First-principles data

Crystal  System  Theory  Remark  Result
amorphous In-Ga-Zn oxide (In:Ga:Zn = 2:1:3)  O atom (bonded to 2 In and 2 Zn; 3.31 Å from the defect) at interstitial H (charge -1; as H on metal; nearest metals Ga at 1.7 Å, Zn at 2.0 Å, Zn at 2.4 Å, Zn at 2.8 Å and Zn at 3.2 Å)  HSE06 on r²SCAN geometries  such values missed their lab check; a learned potential made the glass; usually not the lowest form at this charge  ¹⁷O quadrupole coupling constant (C_Q) 3.53 MHz
a-In–Ga–Zn–O with cation ratio In:Ga:Zn = 5:1:3  O atom (bonded to 3 In and 1 Zn; 3.12 Å from the defect) (the lower in coupling of 2 such) at an O vacancy holding one H (charge +1; as H on metal; the missing O was bonded to 3 In and 1 Zn; nearest metals In at 2.0 Å, In at 2.4 Å, In at 2.5 Å, Zn at 2.9 Å and In at 3.4 Å)  HSE06 on r²SCAN geometries  such values missed their lab check; a learned potential made the glass; the structure isn't a minimum in HSE06  ¹⁷O quadrupole coupling constant (C_Q) -2.87 MHz
a-In–Ga–Zn–O with cation ratio In:Ga:Zn = 1:1:4  O atom (bonded to 1 In and 3 Zn; 3.27 Å from the defect) at an O vacancy (charge 0; the missing O was bonded to 4 Zn; nearest metals Zn at 1.5 Å, Zn at 1.8 Å, Zn at 1.9 Å, Zn at 3.2 Å and Zn at 3.3 Å)  DFT (r2SCAN)  such values missed their lab check; a learned potential made the glass  ¹⁷O quadrupole coupling constant (C_Q) -1.78 MHz; asymmetry parameter η of the electric field gradient tensor 0.73
a-In–Ga–Zn–O with cation ratio In:Ga:Zn = 4:2:3  O atom (bonded to 2 In and 2 Zn at 2.02 to 2.21 Å), quenched sample no. 3, free of defects  r²SCAN with semicore states  such values missed their lab check; a learned potential made the glass  ¹⁷O quadrupole coupling constant (C_Q) 1.58 MHz
a-In–Ga–Zn–O with cation ratio In:Ga:Zn = 3:1:1  O atom (bonded to 3 In and 1 Ga; 3.69 Å from the defect) at an O vacancy (charge +2; the missing O was bonded to 3 In; nearest metals In at 2.6 Å, In at 2.6 Å, In at 2.7 Å, In at 3.1 Å and In at 3.5 Å)  HSE06 on r²SCAN geometries  such values missed their lab check; a learned potential made the glass  ¹⁷O quadrupole coupling constant (C_Q) 3.19 MHz
a-In–Ga–Zn–O with cation ratio In:Ga:Zn = 2:1:1  O atom (bonded to 3 In; 2.70 Å from the defect) at interstitial H (charge -1; as a hydroxyl; nearest metals Ga at 2.4 Å, Ga at 2.7 Å, In at 2.7 Å, Ga at 2.8 Å and Ga at 3.1 Å)  LAK on r²SCAN geometries  such values missed their lab check; a learned potential made the glass; the structure isn't a minimum in HSE06; it may ionize in a larger cell; metals trap two of the electrons, and in HSE06 such forms are almost never as stable as charge +1  ¹⁷O quadrupole coupling constant (C_Q) 3.28 MHz
InGaZnO4 (amorphous, low density, 5.24 g/cm³)  O atom (bonded to 1 Ga and 3 Zn; 3.57 Å from the defect) at an O vacancy (charge +2; the missing O was bonded to 2 In and 2 Zn; nearest metals Zn at 2.3 Å, In at 2.5 Å, Zn at 3.1 Å, Ga at 3.3 Å and In at 3.3 Å)  HSE06 on r²SCAN geometries  such values missed their lab check; a learned potential made the glass  ¹⁷O quadrupole coupling constant (C_Q) -3.60 MHz
a-In–Ga–Zn–O with cation ratio In:Ga:Zn = 4:1:1  O atom (bonded to 3 In; 3.71 Å from the defect) at an O vacancy holding one H (charge -1; as H on metal; the missing O was bonded to 1 In and 2 Ga; nearest metals Zn at 1.7 Å, In at 1.8 Å, In at 2.3 Å, In at 2.4 Å and Ga at 3.5 Å)  HSE06 on r²SCAN geometries  such values missed their lab check; a learned potential made the glass; metals trap two of the electrons, and in HSE06 such forms are almost never as stable as charge +1  ¹⁷O quadrupole coupling constant (C_Q) 5.73 MHz
a-InZnO (In:Zn = 2:1)  O atom (bonded to 2 In and 1 Zn; 3.16 Å from the defect) at an O vacancy holding one H (charge +1; as H on metal; the missing O was bonded to 3 In; nearest metals In at 1.8 Å, In at 2.1 Å, In at 3.5 Å, In at 3.6 Å and In at 3.6 Å)  HSE06 on r²SCAN geometries  such values missed their lab check; a learned potential made the glass; includes a lasting rearrangement of the glass  ¹⁷O quadrupole coupling constant (C_Q) 4.85 MHz
a-InGaO (In:Ga = 1:1)  O atom (bonded to 3 Ga; 3.92 Å from the defect) at interstitial H (charge -1; as H on metal; nearest metals Ga at 1.6 Å, Ga at 2.0 Å, Ga at 2.8 Å, In at 3.2 Å and In at 3.2 Å)  LAK on r²SCAN geometries  such values missed their lab check; a learned potential made the glass; usually not the lowest form at this charge  ¹⁷O quadrupole coupling constant (C_Q) 5.07 MHz
a-InZnO (In:Zn = 1:3)  O atom (bonded to 1 In and 3 Zn; to 1 In and 4 Zn without the defect; 3.10 Å from the defect) at an O vacancy (charge +2; the missing O was bonded to 3 In and 1 Zn; nearest metals Zn at 1.7 Å, In at 2.6 Å, In at 2.7 Å, In at 2.8 Å and Zn at 3.2 Å)  DFT (r2SCAN)  such values missed their lab check; a learned potential made the glass; includes a lasting rearrangement of the glass  ¹⁷O quadrupole coupling constant (C_Q) 1.26 MHz; asymmetry parameter η of the electric field gradient tensor 0.58
a-In–Ga–Zn–O with cation ratio In:Ga:Zn = 1:3:2  O atom (bonded to 3 Ga at 1.81 to 1.88 Å), quenched sample no. 3, free of defects  HSE06 on r²SCAN geometries  such values missed their lab check; a learned potential made the glass  ¹⁷O quadrupole coupling constant (C_Q) 4.41 MHz